orthorhombic PtBa2O3 (Immm, no. 71) by HSE06+SOC => S_undoped(900 K) with DOS scattering -822 μV/K
monoclinic LiAs (P21/c, no. 14), conduction-band electrons by r2SCAN+SOC (remark: The undoped crystal's own electrons and holes change the coefficient by 10 μV/K or more up to 10¹⁸ per cm³ at 600 K and up to 10¹⁹ at 900 K, and the second set's often at heavier doping and lower temperature too. Those values hang on the gap, and on giving electrons and holes the same relaxation time. r2SCAN usually makes a gap too narrow. HSE06 gives these bands a gap of 0.98 eV) => peak τ-scaled power factor σS²/τ at room temperature under the constraint abs(S) ≥ 100 μV K⁻¹ 6.2 ×10¹⁰ W/(m K² s)
Ca2ZrF8 (I-42m) by r²SCAN => frequency of the strongest IR mode 510 1/cm, IIR of the strongest band 1346 km/mol, total infrared intensity 3744 km/mol, maximum polar-mode LO frequency ωLO 627 1/cm
MgAs4 (P41212), holes by HSE06+SOC => Seebeck coefficient at room temperature and a carrier concentration of 1e+18 cm⁻³ 588 μV/K, Seebeck coefficient at room temperature and a carrier concentration of 1e+19 cm⁻³ 393 μV/K, Seebeck coefficient at room temperature and a carrier concentration of 1e+20 cm⁻³ 221 μV/K, Seebeck coefficient at room temperature and a carrier concentration of 1e+21 cm⁻³ 79 μV/K